r2SCAN+rVV10 shifted to the HSE06 gap run on C₁₀H₁₂CdCl₂CuN₄O₇ (space group #2) finished: n(589 nm) at 34° from the a axis = 1.57, 589 nm refractive index for polarization 46° off the c-axis = 1.85, n(589 nm) at 44° from the b axis = 1.89
r2SCAN shifted to the HSE06 gap run on Pb(N₃)Br (space group #62) finished: a-axis refractive index at 589 nm = 2.27, n (E ∥ b, λ = 589 nm) = 2.18, refractive index at 589 nm for light polarized along c = 2.75
r2SCAN shifted to the HSE06 gap run on KPbIF₂ (space group #63) finished: a-axis refractive index at 589 nm = 2.01, n (E ∥ b, λ = 589 nm) = 1.93, refractive index at 589 nm for light polarized along c = 1.98
r2SCAN shifted to the HSE06 gap run on NaPtAtO₆ (space group #149) finished: refractive index at 589 nm (E ⊥ c) = 3.85, refractive index at 589 nm for light polarized along c = 2.26
r2SCAN+rVV10 shifted to the HSE06 gap run on CuVP₂S₆ (space group #1) finished: 589 nm refractive index for polarization 32° off the c-axis = 2.67, n(589 nm) at 27° from the b axis = 3.30, n(589 nm) at 16° from the a axis = 3.37
r2SCAN+rVV10 shifted to the HSE06 gap run on BaCa₂BiAs (space group #99) finished: refractive index at 589 nm (E ⊥ c) = 3.56, refractive index at 589 nm for light polarized along c = 3.47
r2SCAN+rVV10 shifted to the HSE06 gap run on NaBr₃ (space group #62) finished: a-axis refractive index at 589 nm = 2.72, n (E ∥ b, λ = 589 nm) = 1.66, refractive index at 589 nm for light polarized along c = 2.42
r2SCAN shifted to the HSE06 gap run on Rb₂CuZnF₆ (space group #139) finished: refractive index at 589 nm (E ⊥ c) = 1.54, refractive index at 589 nm for light polarized along c = 1.49
r2SCAN+U+rVV10 shifted to the HSE06 gap run on RbInCrCl₆ (space group #5) finished: 589 nm refractive index for polarization 29° off the c-axis = 1.68, n(589 nm) at 32° from the a axis = 1.72, n (E ∥ b, λ = 589 nm) = 1.72
r2SCAN shifted to the HSE06 gap run on Bi₂MoO₆ (space group #61) finished: a-axis refractive index at 589 nm = 3.00, n (E ∥ b, λ = 589 nm) = 3.42, refractive index at 589 nm for light polarized along c = 2.96
r2SCAN+U shifted to the HSE06 gap run on Mg₂CrF₆ (space group #136) finished: refractive index at 589 nm (E ⊥ c) = 1.43, refractive index at 589 nm for light polarized along c = 1.44
r2SCAN shifted to the HSE06 gap run on CaBiVO₅ (space group #14) finished: RI at 589 nm (almost normal to the bc plane) = 2.02, 589 nm refractive index for polarization 6° off the c-axis = 2.07, n (E ∥ b, λ = 589 nm) = 2.09
r2SCAN shifted to the HSE06 gap run on Rb2Sr2UO6 (space group C2/m) finished: n(589 nm, E ⊥ ab) = 1.73, a-axis refractive index at 589 nm = 1.79, n (E ∥ b, λ = 589 nm) = 1.81
r2SCAN shifted to the HSE06 gap run on Cs₂PdPt₃O₆ (space group #166) finished: refractive index at 589 nm (E ⊥ c) = 1.71, refractive index at 589 nm for light polarized along c = 2.05
r2SCAN shifted to the HSE06 gap run on Sr₃MgSb₂O₉ (space group #164) finished: refractive index at 589 nm (E ⊥ c) = 1.91, refractive index at 589 nm for light polarized along c = 1.92
r2SCAN+U shifted to the HSE06 gap run on Na₂Co₂B₁₂O₂₁ (space group #15) finished: n(589 nm) at 4° from the a axis = 1.58, n (E ∥ b, λ = 589 nm) = 1.60, refractive index n for 589 nm light polarised almost normal to the a–b plane = 1.64
r2SCAN+rVV10 shifted to the HSE06 gap run on C₁₀H₈ClN₃O₂Zn (space group #2) finished: n(589 nm) at 29° from the a axis = 1.59, 589 nm refractive index for polarization 39° off the c-axis = 1.88, n(589 nm) at 42° from the b axis = 2.08
r2SCAN+U shifted to the HSE06 gap run on MnIn(BO₃)₂ (space group #2) finished: 589 nm refractive index for polarization 60° off the c-axis = 1.80, 589 nm refractive index for polarization 33° off the c-axis = 1.97, n(589 nm) at 22° from the a axis = 2.07
r2SCAN+rVV10 shifted to the HSE06 gap run on CeSeCl (space group #14) finished: RI (589 nm, ⊥ bc plane) = 2.06, refractive index at 589 nm for light polarized along c = 2.19, n (E ∥ b, λ = 589 nm) = 2.20
r2SCAN+rVV10 shifted to the HSE06 gap run on NdSmCl₃ (space group #12) finished: n (E ∥ b, λ = 589 nm) = 1.60, n(589 nm) at 18° from the a axis = 1.94, 589 nm refractive index for polarization 45° off the c-axis = 2.81
r2SCAN shifted to the HSE06 gap run on Ca₂GaTaO₆ (space group #12) finished: n (E ∥ b, λ = 589 nm) = 2.01, RI at 589 nm (almost normal to the bc plane) = 2.03, 589 nm refractive index for polarization 6° off the c-axis = 2.04
r2SCAN+rVV10 shifted to the HSE06 gap run on IrSeCl (space group #156) finished: refractive index at 589 nm (E ⊥ c) = 3.34, refractive index at 589 nm for light polarized along c = 2.72
r2SCAN+U shifted to the HSE06 gap run on KPbCr₂F₉ (space group #62) finished: a-axis refractive index at 589 nm = 1.61, n (E ∥ b, λ = 589 nm) = 1.59, refractive index at 589 nm for light polarized along c = 1.61
r2SCAN+rVV10 shifted to the HSE06 gap run on Y2CBr2 (space group R-3m) finished: refractive index at 589 nm (E ⊥ c) = 2.57, refractive index at 589 nm for light polarized along c = 2.65